DFT results

compound; symmetry; theory; result
CuInSn; F-43m; DFT (r2SCAN); "mean Cu Bader volume 16.1 Å3; mean In Bader volume 22.2 Å3; mean Sn Bader volume 25.7 Å3"
hexagonal Ag6AuBi; P-6m2; DFT (r2SCAN); "mean Ag Bader volume 17.7 Å3; mean Au Bader volume 21.6 Å3; mean Bi Bader volume 23.1 Å3"
rhombohedral K2Co3AcF12; R-3; r2SCAN+U; "mean K Bader volume 22.1 Å3; mean Co Bader volume 8.4 Å3; mean Ac Bader volume 19.5 Å3; mean F Bader volume 15.0 Å3"
orthorhombic LaFeC; Fmmm; r2SCAN+rVV10; "mean La Bader volume 28.8 Å3; mean Fe Bader volume 9.1 Å3; mean C Bader volume 12.4 Å3"
Sr2Ir2O7; Fd-3m; DFT (r2SCAN); "mean Sr Bader volume 15.4 Å3; mean Ir Bader volume 11.7 Å3; mean O Bader volume 12.5 Å3"
tetragonal PuIF; P4/nmm; r2SCAN+rVV10; "mean Pu Bader volume 22.0 Å3; mean I Bader volume 37.3 Å3; mean F Bader volume 12.4 Å3"
monoclinic SrBeF4; P21/c; DFT (r2SCAN); "mean Sr Bader volume 16.3 Å3; mean Be Bader volume 1.3 Å3; mean F Bader volume 14.1 Å3"
orthorhombic SrZr4N6; Cmcm; DFT (r2SCAN); "mean Sr Bader volume 15.7 Å3; mean Zr Bader volume 11.0 Å3; mean N Bader volume 14.6 Å3"
rhombohedral Y8CN3S4; R-3m; DFT (r2SCAN); "mean Y Bader volume 14.2 Å3; mean C Bader volume 20.0 Å3; mean N Bader volume 17.6 Å3; mean S Bader volume 25.4 Å3"
monoclinic AlPS4; C2/m; r2SCAN+rVV10; "mean Al Bader volume 4.7 Å3; mean P Bader volume 10.2 Å3; mean S Bader volume 26.8 Å3"
cubic DyRuGa3; Pm-3m; DFT (r2SCAN); "mean Dy Bader volume 15.8 Å3; mean Ru Bader volume 19.7 Å3; mean Ga Bader volume 17.0 Å3"
cubic AgAu7; Fm-3m; DFT (r2SCAN); "mean Ag Bader volume 15.2 Å3; mean Au Bader volume 17.8 Å3"